formula; case; functional; remark; ΔE_ads (negative means binding) [eV]
HF-adsorbed α-cristobalite SiO₂ (101) surface, 4.9 single silanol groups/nm²; coverage 0.61 per nm², intact; rev-vdW-DF2//r²SCAN+rVV10; the same calculation in r2SCAN+rVV10 missed its lab check; -0.65
clean alpha-phase Al₂O₃(0001) substrate after CF₄ adsorption; coverage 0.73 per nm², intact; r²SCAN+rVV10; not checked against measurements; -0.45
CoCp(CO)2 adsorbed on Si(100)-(2×1), with one F on each dimer atom; coverage 0.85 per nm², intact; rev-vdW-DF2//r²SCAN+rVV10; "not checked against measurements; at best metastable, as a reacted form is lower in r2SCAN+rVV10"; -0.51
SiH3(NMe2) adsorbed on fluorinated monoclinic HfO2(-111), with 18.3 F per nm²; coverage 0.76 per nm², intact; RPA+rSE@PBEsol//r²SCAN+rVV10; "not checked against measurements; the surface is metastable, as it has a lower form; a bond of the surface opens"; -1.05